Calculated properties

crystal & symmetry & case & method & optical birefringence (extraordinary minus ordinary) \\
\hline
ordered Cs0.25Rb0.75F & Pm-3m & - & GGA-PBEsol & 0.000 \\
alpha-CsCl & Pm-3m & at 4.5 GPa & GGA-PBEsol & 0.000 \\
Ba3SrCl8 & Pm-3m & - & GGA-PBEsol & 0.000 \\
Br1 I1 O6 Rb2 & R3m & - & GGA-PBEsol & -0.149 \\